[rev-vdW-DF2] tBuOH adsorbed on bare CoSi2(111), ending in a Si-Co-Si trilayer, coverage 0.91 per nm², intact: length of the shortest adsorbate-to-surface O-Si bond = 1.93 Å
[r²SCAN+rVV10] SiMe3(OMe) adsorbed on dried amorphous SiO2, with strained, exposed Si and 1.4 free OH per nm², coverage 0.69 per nm², intact (remark: one small patch, and a learned potential made the glass; the surface is metastable, as it has a lower form): length of the shortest adsorbate-to-surface O-Si bond = 1.81 Å, largest-magnitude change in Si-O bond length on adsorption (signed) = 0.098 Å, largest-magnitude change in C-O bond length on adsorption (signed) = 0.055 Å, largest-magnitude change in Si-C bond length on adsorption (signed) = -0.019 Å
[r²SCAN+rVV10] OH/Si0.5Ge0.5(100) adsorption system, clean p(2×2) substrate with buckled dimers, coverage 0.82 per nm², intact (remark: one random arrangement of the alloy): length of the shortest adsorbate-to-surface O-Si bond = 1.65 Å, largest-magnitude change in O-H bond length on adsorption (signed) = -0.011 Å
[vdW-DF2] Cr(CO)6 on an initially clean (010) face of NiSi, orthorhombic Pnma cell, shortest axis b, coverage 0.89 per nm², intact (remark: the thin slab distorts; the surface is metastable, as it has a lower form; at best metastable, as a reacted form is lower in r2SCAN+rVV10): length of the shortest adsorbate-to-surface O-Si bond = 1.76 Å
[rev-vdW-DF2] CO2 on Si-terminated tetragonal MoSi2(112) with 7.3 preadsorbed O atoms per nm², 1.24 nm² cell (remark: the surface itself rearranges; the layer rearranges into a lower form than its reference; the layer has a lower arrangement that the search missed; may include a further rebuilding of the surface): d(O_ads–Si_surf), shortest = 1.77 Å, d(C_ads–Si_surf), shortest = 1.94 Å, O–C bond length in the adsorbate = 1.31 Å
[rev-vdW-DF2] O2 adsorbed on the Si-terminated NiSi2(111) surface (remark: some starts fell apart, so it may be short-lived): d(O_ads–Si_surf), shortest = 1.68 Å, intramolecular O–O bond length of the adsorbed species = 1.62 Å
[rev-vdW-DF2] adsorbed SiO on Si-terminated C54-TiSi2(111): d(O_ads–Si_surf), shortest = 1.72 Å, d(O_ads–Ti_surf), shortest = 2.25 Å, shortest silicon-silicon bond from adsorbate to surface = 2.47 Å, d(Si_ads–Ti_surf), shortest = 2.62 Å, O–Si bond length in the adsorbate = 1.76 Å